DFT results

According to DFT (r2SCAN), ilmenite-type CaO$_{3}$Sn (remark: doubtful) has a harmonic average of the effective mass of holes over crystal directions of 2.276 m_0.
At the HSE06@PBE level, Ge$_\text{Si}$ in malayaite (CaO$_{5}$SiSn) (1 in 4) shows a calculated largest gap near E$_{F}$ of 5.048 eV and a calculated gap between the highest occupied and lowest unoccupied levels of 5.048 eV.
At the DFT-PBE level, a (110) slab of B2 CoSi (9.8 Å film) shows a calculated electronic band gap of 0.00 eV.
At the mBJ level, In4AlGaSb6 [Pm] shows a calculated electronic band gap of 0.46 eV.